Computed values

Compound, Space group, Case, Functional, Remark, Mean outward relaxation of the nearest neighbours around the defect [Å], Maximum change in position of a host atom [Å]
monoclinic Mn2Mg3O5, C2/m, "neutral Mn(Mg) defect (site 2 of 2), 30-atom supercell", GGA-PBEsol, not the ground state, 0.049, 0.059